tetragonal LiCaUF8 [No. 82] | r²SCAN+U (remark: the magnetic order is undecided) | site magnetic moment (max.) 0.87 μB | spontaneous magnetization 0.08 T | lowest energy among non-FM spin configurations, referenced to FM 0.0 meV per magnetic atom
tetragonal Co2Ni3 [No. 139] | r²SCAN | site magnetic moment (max.) 2.00 μB | spontaneous magnetization 1.29 T | magnitude of the spin polarization at the Fermi level 63 % | lowest energy among non-FM spin configurations, referenced to FM 34 meV per magnetic atom [measured: Ni0.6Co0.4 (alloy, fcc, Fm-3m): saturation magnetisation = 1.16 T]
Y-123 (Ba2YCu3O7) | r²SCAN+rVV10 | site magnetic moment (max.) 0.40 μB | spontaneous magnetization 0.00 T | magnitude of the spin polarization at the Fermi level 0.00 % | lowest energy among non-FM spin configurations, referenced to FM -25 meV per magnetic atom
tetragonal GaOsO4 [No. 109] | r²SCAN | site magnetic moment (max.) 1.19 μB | spontaneous magnetization 0.00 T | lowest energy among non-FM spin configurations, referenced to FM -162 meV per magnetic atom
orthorhombic CaNb3O6 [No. 71] | r²SCAN | site magnetic moment (max.) 0.18 μB | spontaneous magnetization 0.00 T | lowest energy among non-FM spin configurations, referenced to FM -9 meV per magnetic atom
monoclinic Li2US3 [No. 12] | r²SCAN (remark: the magnetic order is undecided) | site magnetic moment (max.) 1.91 μB | spontaneous magnetization 0.19 T | magnitude of the spin polarization at the Fermi level 100 % | lowest energy among non-FM spin configurations, referenced to FM 1 meV per magnetic atom
cubic Fe13Pt3 [No. 221] | r²SCAN | site magnetic moment (max.) 3.08 μB | spontaneous magnetization 2.24 T | magnitude of the spin polarization at the Fermi level 43 % | lowest energy among non-FM spin configurations, referenced to FM 119 meV per magnetic atom
monoclinic CuTi2O2(PO4)2 [No. 14] | r²SCAN+U (remark: the magnetic order is undecided) | site magnetic moment (max.) 0.73 μB | spontaneous magnetization 0.00 T | lowest energy among non-FM spin configurations, referenced to FM 0.0 meV per magnetic atom
tetragonal TmCr4Al8 [No. 139] | r²SCAN (remark: 4f moments left out) | site magnetic moment (max.) 2.86 μB | spontaneous magnetization 0.00 T | magnitude of the spin polarization at the Fermi level 0.00 % | lowest energy among non-FM spin configurations, referenced to FM -404 meV per magnetic atom
rhombohedral UZrC2 [No. 166] | r²SCAN | site magnetic moment (max.) 0.84 μB | spontaneous magnetization 0.00 T | magnitude of the spin polarization at the Fermi level 0.00 % | lowest energy among non-FM spin configurations, referenced to FM -21 meV per magnetic atom
monoclinic CrVO4 [No. 12] | r²SCAN+U | site magnetic moment (max.) 2.32 μB | spontaneous magnetization 0.51 T | lowest energy among non-FM spin configurations, referenced to FM 1 meV per magnetic atom [measured: CrVO4 (Cmcm): ordered moment = 2.1 μB (for Cr, 4.2 K)]
cubic Ti6PdIn [No. 200] | r²SCAN | site magnetic moment (max.) 0.37 μB | spontaneous magnetization 0.00 T | magnitude of the spin polarization at the Fermi level 0.00 % | lowest energy among non-FM spin configurations, referenced to FM -6 meV per magnetic atom
monoclinic LaNiTeO6 [No. 5] | r²SCAN (remark: the magnetic order is undecided) | site magnetic moment (max.) 0.85 μB | spontaneous magnetization 0.10 T | lowest energy among non-FM spin configurations, referenced to FM 0.0 meV per magnetic atom
cubic Zr3In2N [No. 213] | r²SCAN (remark: the magnetic order is undecided) | site magnetic moment (max.) 0.06 μB | spontaneous magnetization 0.05 T | magnitude of the spin polarization at the Fermi level 37 % | lowest energy among non-FM spin configurations, referenced to FM 2 meV per magnetic atom
triclinic Li2Mn3(BO3)3 [No. 1] | r²SCAN+U | site magnetic moment (max.) 4.18 μB | spontaneous magnetization 0.00 T | lowest energy among non-FM spin configurations, referenced to FM -13 meV per magnetic atom
perovskite GdScO3 | HSE (remark: the magnetic order is undecided) | site magnetic moment (max.) 6.86 μB | spontaneous magnetization 0.00 T | lowest energy among non-FM spin configurations, referenced to FM -1 meV per magnetic atom